Computed values

At the r²SCAN level, BaPdSi (P21/c) shows a volume of 25.8 Å³/atom.

According to r²SCAN, rhombohedral tin phosphide SnP₃ (R-3m, No. 166) has a permittivity at 633 nm (ε1) of 12 and a permittivity at 633 nm (ε2) of 11.

At the r²SCAN level, tetragonal KClF (I4/mmm, No. 139) shows an electron mass (in the ab plane) of 4.5 m_e and an electron mass (along c) of 1.0 m_e.

According to r²SCAN, tetragonal intermetallic BaRhIrSn₂ (P4/nmm, No. 129) has a volume of 23.3 Å³/atom.

According to r²SCAN, tetragonal yttrium rhodium platinum germanide Y₂Rh₃PtGe₄ (P-4m2, No. 115) has a field gradient Vzz (Y) of 3.16 ×10²¹ V/m² and a field gradient's asymmetry (Y) of 0.09.

At the r²SCAN level, cubic intermetallic HfNi₄Ru (F-43m, No. 216) shows a bulk modulus of 212 GPa.

According to r²SCAN, tetragonal CuLi₂SbS₄ (I-42m, No. 121) has a nearest neighbours (Cu–S) of 2.32 Å, a nearest neighbours (Sb–S) of 2.38 Å and a nearest neighbours (Li–S) of 2.41 Å.

According to HSE06, rhombohedral barium osmium chloride BaOsCl₆ (R-3m, No. 166) has a theoretical band gap of 1.70 eV.